Calculations on monoclinic ordered CuBSe0.5S1.5 (space group C2) with hybrid DFT (HSE06) yield a valence-band Nv*K* at the HSE06 level of 1.4, a mh* in the lightest direction (HSE06) of 0.32 m_e, a largest eigenvalue of the HSE06 hole effective mass tensor of 2.30 m_e, a min[E_VB1(k) − E_VB2(k)] for the top two valence bands near the VBM (HSE06) of 0.26 eV, an assured hole Fermi surface complexity factor (HSE06) of 1.4 and an assured DOS mass md* for holes from HSE06 of 0.74 m_e.
With DFT (r2SCAN), we obtain for SrCuP (space group P63/mmc) a volume per atom of 20.7 Å³ per atom.
Calculations on Zn4TeSe3 (space group R3m) with r²SCAN+rVV10 yield a volume per atom of 23.9 Å³ per atom.
Calculations on tetragonal Ga2Pt4Ca(100) surface (space group P4_2/mnm) with DFT (r2SCAN) yield a work function of 3.56 eV.
With r²SCAN+rVV10, we obtain for orthorhombic Ga2InN3 (space group Cmc2_1) a ΔHf of -0.52 eV/atom.
Calculations on tetragonal ZnNb5Sb2 (space group I4/mcm) with DFT (r2SCAN) yield a modulus of rigidity of 85 GPa and an elastic modulus of 219 GPa.
Calculations on tetragonal CdBeGe2P4 (space group I-42m) with the study of doping limits (r²SCAN, against HSE06's band edges) yield a p-type dopability limit above the valence band edge of 0.28 eV and an n-type doping limit below the conduction band minimum of -0.46 eV.
Calculations on hexagonal CoSrOS (space group P6_3mc) with r²SCAN+rVV10 yield a calculated density of 4.43 g/cm³, an energy relative to competing phases of 23 meV/atom and a cohesion energy of 5.06 eV/atom.
Calculations on orthorhombic Ga6Co5Mn (space group Immm) with DFT (r2SCAN) yield a calculated density of 8.82 g/cm³, an energy relative to competing phases of 42 meV/atom, a cohesion energy of 3.83 eV/atom and a N(EF) of 0.31 per eV per atom.
With r²SCAN+rVV10, we obtain for ScSbTe3 (space group Pnma) a calculated density of 5.62 g/cm³, an energy relative to competing phases of 21 meV/atom and a cohesion energy of 3.67 eV/atom.
With DFT (r2SCAN), we obtain for CdZnS2 (space group P-4m2) a ΔHf of -0.88 eV/atom.
Calculations on tetragonal W2Na3N5 (space group I4_1) with an optimally tuned hybrid (PBE-based) yield a tuned percentage of short-range HF exchange of 18.3 % and a spread of the Wannier function used for tuning of 1.72 Å².
With DFT (r2SCAN), we obtain for Hf4TlN2 (space group Cmcm) a magnetic moment per atom of 0.00 μB/atom.
Calculations on a Co_i center in columbite-type magnesium metavanadate (space group Pbcn) with DFT (r2SCAN) yield a binding energy of a single interstitial Co atom of -0.17 eV, a ΔV on adding one Co atom of 9.4 Å^3 and a net spin moment change of the simulation cell after inserting one cobalt atom of 3 μ_B.
With r²SCANh, we obtain for orthorhombic CuAsTe (space group Pnma) a ΔHf of -0.09 eV/atom.
Calculations on monoclinic Ir8Fe3 (space group C2/m) with DFT (r2SCAN) yield a modulus of rigidity of 163 GPa and an elastic modulus of 415 GPa.
With DFT (r2SCAN), we obtain for a V_Cr[0] center in orthorhombic CrInMgSe4 (space group Imma) (under chromium-rich conditions) a defect formation energy of 4.70 eV.
Calculations on tetragonal MgNaAs (space group P4/nmm) with the study of doping limits (r²SCAN+rVV10, against HSE06's band edges) yield an n-type doping limit below the conduction band minimum of -0.39 eV, a p-type dopability limit above the valence band edge of -0.06 eV and a lower of the n-type and p-type doping limits of -0.39 eV.
With r²SCAN+rVV10, we obtain for orthorhombic ZnNa2Br4 (space group Pnma) a K0 of 18 GPa.
With DFT (r2SCAN), we obtain for the (01-11) surface of Ti2W (space group P-3m1) (remark: on (01−11), O next to Ti, H to Ti and W) an activation barrier Ea for H2O(ads) dissociation calculated with the r2SCAN functional of 0.18 eV and an energy of the H2O dissociation transition state with the r2SCAN functional of -0.757 eV.
Calculations on triclinic In4CdSb4Te (space group P1) with the study of doping limits (r²SCAN+rVV10, against HSE06's band edges) yield a p-type dopability limit above the valence band edge of 0.13 eV and an n-type doping limit below the conduction band minimum of -0.21 eV.
With HSE06 (on a learned potential's structures, which DFT didn't relax again where its forces were small, with any size correction from that potential's own relaxations, and in HSE06's lattice), we obtain for La2Ti2O7 (space group Cmc21) a copper interstitial migration energy along the most favorable pathway (HSE06) of 0.441 eV.
With DFT (r2SCAN), we obtain for monoclinic Pd4Co3 (space group C2/m) a calculated density of 10.57 g/cm³, an energy relative to competing phases of 56 meV/atom, a cohesion energy of 4.33 eV/atom and a N(EF) of 0.68 per eV per atom.
Calculations on triclinic MnP4O11 (space group P-1) with r²SCAN+U yield a ΔHf of -2.35 eV/atom.
Calculations on tetragonal Ag2Pm3 (space group P4/mmm) with DFT (r2SCAN) yield a modulus of rigidity of 22 GPa and an elastic modulus of 59 GPa.
Calculations on orthorhombic diyttrium triselenide (Y2Se3) (space group Fddd) with a fit to the RPA's screening (on r²SCAN's bands) yield a range-separation parameter of 1.20 Å⁻¹.
Calculations on Lu2Te4O11 (space group C2/c) with hybrid DFT (HSE06) yield a HSE06 electron DOS mass of 6.00 m_e, an n-type Fermi surface complexity factor Nv*K* from HSE06 of 3.1, a me* (HSE06, lightest direction) of 2.05 m_e, a HSE06 electron effective mass along the heaviest direction of 5.00 m_e, a minimum same-k energy spacing from the lowest conduction band to the next near the conduction band minimum in HSE06 of 0.02 eV and an assured electron complexity factor (HSE06) of 3.1.
With DFT (r2SCAN), we obtain for monoclinic Be3Mo2B2 (space group C2/m) a volume per atom of 9.3 Å³ per atom.
With DFT (PBEsol), we obtain for cubic TiAl3N4(100) surface (space group Pm-3m) a γ_surf of 1.52 J/m2.
With DFT (r2SCAN), we obtain for CuTaO3 (space group R-3c) a calculated density of 8.83 g/cm³, an energy relative to competing phases of 84 meV/atom and a cohesion energy of 6.31 eV/atom.
With r²SCAN+rVV10, we obtain for monoclinic SnZn3Cs2P4 (space group Cm) an interband spacing to the next-higher band at the electron band edge of 1.00 eV, a smallest separation ΔE_min to the next band for near-edge hole states of 0.03 eV, an effective hole mass mh* along the direction of smallest mass of 0.20 m_e, a mh* along the heaviest direction of 4.26 m_e, an energy separation between the VBM and the opposite-spin valence band edge of 0.00 eV and a vertical energy spacing from the valence band edge to the next band below of 0.10 eV.
Calculations on trigonal NiTa2S4 (space group P-3m1) with r²SCAN+rVV10 yield a calculated density of 7.88 g/cm³, an energy relative to competing phases of 66 meV/atom, a cohesion energy of 5.89 eV/atom and a N(EF) of 0.18 per eV per atom.